Calculated properties

1. gaseous SbMe2(iPr), name: isopropyldimethylantimony: ωB97X-D3(BJ) shortest Sb-C distance (center to ligand) 2.142 Å, longest Sb-C distance (center to ligand) 2.155 Å, smallest C-Sb-C angle 94 degrees, largest C-Sb-C angle 95 degrees